Calculated properties

With PET-MAD-S 1.6 (machine-learned potential), we obtain for WSO<sub>2</sub> (Cmmm) (remark: doubtful: the cell and its end members may not have kept one structure) a mixing enthalpy with respect to P6/mmm WO<sub>3</sub> and P6/mmm WS<sub>3</sub> of 256.3 meV atom⁻¹.
With HSE06, we obtain for W<sub>3</sub>S<sub>8</sub>O (Cmmm) (remark: doubtful: the cell and its end members may not have kept one structure) a mixing enthalpy with respect to P6/mmm WO<sub>3</sub> and P6/mmm WS<sub>3</sub> of 200.1 meV atom⁻¹.